- Cu₂Al₃ [P3̄m1, #164], Co(Cu) defect, on 1 of 12 sublattice sites: PBEsol density of states within about 0.4 eV of the Fermi level 0.267 states/eV per atom
- Mo₄Al₃ [I4/mmm, #139]: HSE06 density of states within about 0.4 eV of the Fermi level 0.372 states/eV per atom
- YGa₆Al [P4/mmm, #123], Cᵢ× defect, 64-site supercell: r2SCAN+SOC density of states within about 0.4 eV of the Fermi level 0.367 states/eV per atom
- SrMg₅Y₄ [P4/mmm, #123]: HSE06 density of states within about 0.4 eV of the Fermi level 0.793 states/eV per atom
- RuZnSn4 [I4/mcm], neutral Ru-on-Zn antisite, 24-atom cell: HSE06 density of states within about 0.4 eV of the Fermi level 0.210 states/eV per atom
- ZrPt₅As [P4/mmm, #123], Ptᵢ× defect, 28-site supercell: r²SCAN density of states within about 0.4 eV of the Fermi level 0.384 states/eV per atom
- NbRh [P4/mmm, #123]: sX-LDA density of states within about 0.4 eV of the Fermi level 0.704 states/eV per atom
- CoIr3 [Pm-3m]: r²SCAN density of states within about 0.4 eV of the Fermi level 1.378 states/eV per atom
- SnGe₁₁ [C222, #21]: HSE06 density of states within about 0.4 eV of the Fermi level 0.012 states/eV per atom
- Mg₇Sb [P6̄m2, #187], Mg(Sb)× defect, 48-site supercell: OFR2 (remark: doubtful) density of states within about 0.4 eV of the Fermi level 0.426 states/eV per atom
- Nb2RhAl3 [P63/mmc]: MS1 (remark: doubtful: the average over energy may be far from the value at the Fermi level itself, and can even change the other way) density of states within about 0.4 eV of the Fermi level 0.548 states/eV per atom
- Cs₂TcCl₄I₂ [I4/mmm, #139]: MS1 density of states within about 0.4 eV of the Fermi level 0.884 states/eV per atom